crystal; symmetry; method; V/N [Å^3/atom]
Ge2SSe; Cc; rev-vdW-DF2; 22